pristine monoclinic HfO2(001), C atom (in C3H7O; bonded to 3 H and C; one of 2 alike) of reacted iPrOH (split into C3H7O (on Hf) and H (on O)), coverage 0.95 per nm² by HSE06 ΔSCF on r2SCAN+rVV10 geometries (remark: its lab check passed, but had no case like this; the surface is metastable, as it has a lower form; other products may be lower) => core-level C 1s binding energy (from the vacuum level of the adsorbate-free surface, calibrated to one measured line) 290.03 eV
(101)-oriented α-cristobalite SiO2 with 4.9 × 10¹⁴ surface F atoms/cm², C atom (in C2H6N; bonded to 3 H and N; one of 2 alike) of reacted Zr(NMe2)4 (split into C6H18FN3Zr (with F from the slab, on O and Si) and C2H6N (on Si)), coverage 0.61 per nm² by PBEsol ΔSCF on r2SCAN+rVV10 geometries (remark: its lab check passed, but had no case like this; other products may be lower) => core-level C 1s binding energy (from the vacuum level of the adsorbate-free surface, calibrated to one measured line) 291.70 eV
clean (10-10)-oriented AlN surface, C atom (in C10H24N3W; bonded to 3 H and C; one of 6 alike) of reacted W(NtBu)2(NMe2)2 (split into C10H24N3W (on Al and N) and C2H6N (on Al)), coverage 0.59 per nm² by PBEsol ΔSCF on r2SCAN+rVV10 geometries (remark: its lab check passed, but had no case like this; other products may be lower) => core-level C 1s binding energy (from the vacuum level of the adsorbate-free surface, calibrated to one measured line) 290.03 eV
bare amorphous Al2O3, C atom (bonded to 3 H and O) of intact adsorbed MeOH, coverage 0.90 per nm² by PBEsol ΔSCF on r2SCAN+rVV10 geometries (remark: one small patch, and a learned potential made the glass; at best metastable, as a reacted form is lower) => core-level C 1s binding energy (from the vacuum level of the adsorbate-free surface, calibrated to one measured line) 293.42 eV